Calculated properties

(101) surface of α-cristobalite SiO2 with 4.9 Q³ silanols per nm², reaction O-Hf(OiPr)3* → O-HfH(OiPr)2* + Me2C=O (β-hydride elimination; following O-H* + Hf(OiPr)4 → O-Hf(OiPr)3* + iPrOH; the grafted Hf is bonded to one O and one OH of the surface), periodic cell with a 1.63 nm² cross section; r2SCAN+rVV10; E_HOMO − E_vac of the slab before the reaction step: -6.50 eV; vacuum-referenced LUMO level of the slab prior to the reaction: -1.33 eV; Δμ_⊥ per cell (TS minus unreacted surface, positive toward vacuum): 0.39 e Å